Calculated properties

Task: estimate the r2SCAN result for the (010) surface of Mg2CdTe3 (Cc) (20.5 Å film).
Answer: calculated band gap 2.51 eV

Task: estimate the r2SCAN result for MnGa₁₂ (Im3̄) (remark: doubtful).
Answer: bulk modulus 57 GPa

Task: estimate the HSE06+D3(BJ) result for a substitutional niobium impurity at the platinum site (next to 3 Se and 3 Te) in Pt₅Se₆Te₄ (P3̄m1) (1 in 20).
Answer: density of states within about 0.4 eV of the Fermi level 0.268 states/eV per atom

Q: What does PBEsol give for Mg₃Hf₂ (112̄0) (R3̄m) (11.1 Å film)?
A: The calculated band gap is 0.00 eV.

Task: estimate the PBEsol result for HfPo (112̄0) (P6₃/mmc) (5.6 Å film).
Answer: surface energy 0.82 J/m²

Q: What does HSE06 give for HgZnSeTe (110) (Pmn2₁) (7.7 Å film)?
A: The calculated band gap is 1.94 eV.

Q: What does LDA give for a substitutional bismuth impurity at the lead site (site 1 of 5) in Pb₅Sn₂S₅Se₂ (Cm) (1 in 15) (remark: doubtful: it includes the strain energy of another functional's geometry)?
A: The substitution energy is 0.91 eV.

Q: What does rev-vdW-DF2 give for LiAuH₂ (112̄0) (R3̄m) (4.7 Å film) (remark: doubtful: it includes the strain energy of another functional's geometry)?
A: The surface energy is 0.49 J/m².

Q: What does PBEsol give for MgCd₄Se₅ (010) (Cm) (8.6 Å film)?
A: The ionization potential is 5.84 eV.

Q: What does PBEsol give for a substitutional silicon impurity at the boron site (site 2 of 2) in β-NiB₄O₇ (1 in 16)?
A: The net spin moment of the cell is 7 μB and the largest spin moment on one atom is 1.486 μB.

Task: estimate the r2SCAN result for a neutral Zr vacancy (site 1 of 3) in Zr5C4N (C2/m) (30-atom cell).
Answer: mean outward shift of the defect site's first shell of neighbours 0.148 Å and largest shift of a host atom 0.150 Å

Task: estimate the r2SCAN result for Cs4Ac3YTe8 (C2/m).
Answer: mean distance from Ac to its 6 nearest neighbours 3.347 Å and mean distance from Y to its 6 nearest neighbours 3.179 Å

Q: What does PET-OMAD-S (machine-learned potential) give for YLu₂Sc₃Pd₆ (Immm)?
A: The shear modulus (Hill average) is 29.33 GPa, the Young's modulus (Hill average) is 80.48 GPa, the highest zone-centre vibration of the computed cell is 216.6 cm⁻¹, the energy of mixing from YScPd2 and LuScPd2 in the Fm-3m structure is 2.900 meV/atom, the Poisson's ratio (Hill average) is 0.372 and the longitudinal speed of sound in a polycrystal is 4.009 km/s.

Task: estimate the HSE06 result for a (100)-cut slab of Zr₂ZnIn (about 11 Å thick ({110} on the underlying tetragonal axes), with Sn for the outermost In).
Answer: calculated band gap 0.00 eV

Q: What does PET-OMat-S (machine-learned potential) give for a substitutional nitrogen impurity at the sulfur site (site 6 of 8) in Hf₂ZrTaS₈ (Cm) (1 in 16) (remark: doubtful: it includes the strain energy of another functional's geometry)?
A: The substitution energy is 0.28 eV.

Q: What does PBEsol give for irarsite (IrAsS) (P213)?
A: The formation energy is -0.66 eV per atom.

Q: What does LDA give for PdSn₄ (101) (P4/nbm) (8.5 Å film)?
A: The density of states within about 0.2 eV of the Fermi level is 0.372 states/eV per atom.

Task: estimate the HSE06 result for Hf substituting for Al (site 2 of 3) in FeAl6 (Cmcm) (1 in 24).
Answer: density of states within about 0.4 eV of the Fermi level 0.270 states/eV per atom

Q: What does HSEsol give for Ti₃Cu₂ (110) (I4/mmm) (8.7 Å film)?
A: The density of states within about 0.2 eV of the Fermi level is 0.660 states/eV per atom.

Q: What does HISS+SOC give for the (100) surface of stannite Ag2CdGeSe4 (I-42m) (8.8 Å film)?
A: The ionization potential is 6.44 eV.

Task: estimate the vdW-DF-C09 result for RbLuO₂ (112̄0) (P6₃/mmc) (5.1 Å film).
Answer: calculated smallest direct gap 1.525 eV

Task: estimate the r2SCAN result for TiVC₂ (112̄0) (P6₃/mmc) (7.4 Å film) (remark: doubtful: the cells may be in different spin or electronic states, so their differences needn't come from the stated change).
Answer: work function 4.05 eV

Task: estimate the PET-MAD-S 1.6 (machine-learned potential) result for PdAu₄SnAs₂ (Immm).
Answer: elastic Debye temperature 97.95 K

Q: What does mBEEF give for a substitutional tantalum impurity at the hafnium site (site 2 of 2) in Hf₄ZrS₁₀ (P3̄m1) (1 in 12) (remark: doubtful: it includes the strain energy of another functional's geometry)?
A: The substitution energy is 2.75 eV.